Calculated properties

compound; symmetry; experimental value; functional; calculated band gap [eV]
La₂LiO₂S₄Ta; P1; -; HSE; 2.47
CaO₆Sb₂; C2/m; CaO6Sb2 (layered structure, P-31m): band gap = 3.6 eV; r²SCANh; 3.46